First-principles data

Cd₃HgSe₃Te₂Zn (Cm) was studied in MACE-MPA-0+D3(BJ) (machine-learned potential), where its polycrystalline transverse sound velocity equals 1.476 km s⁻¹ and its Debye temperature ΘD from the average sound velocity equals 159.5 K.
SrZn (R3̄m) was studied in HSE06 hybrid DFT, where its DOS near EF (about ±0.2 eV) equals 0.723 states/eV per atom and its mean Fermi speed equals 4.740 10⁵ m/s.
Within PET-OMAD-S (machine-learned potential), AgAl₂CuS₄ (I4̄2m) is found to have an elastic stiffness constant C44 of 34.97 GPa, a νH of 0.354, an aggregate compressional wave velocity VP of 5.488 km s⁻¹, a polycrystalline transverse sound velocity of 2.611 km s⁻¹ and a Debye temperature ΘD from the average sound velocity of 326.1 K.
CsInMo2O8 (P-3m1) (on the lattice of RbInMo2O8) was studied in SevenNet-0 (machine-learned potential) (remark: without LO-TO splitting), where its highest optical phonon frequency at Γ equals 927 cm-1.